crystal & case & functional & remark & vibrational frequency in the harmonic approximation [cm⁻¹] \\
\hline
α-cristobalite SiO2(101) with 4.9 single silanols per nm² & band of the Si-O stretch of OH bonded to Si (the lower in wavenumber of 2 such; one mode per cell) at the reacting site after the step O-H* + Hf(MeCp)2Me(OMe) → O-Hf(MeCp)2(OMe)* + CH4, 1.6 nm² cell & rev-vdW-DF2 & such values missed their lab check in r2SCAN+rVV10; the product may have lower forms & 909 \\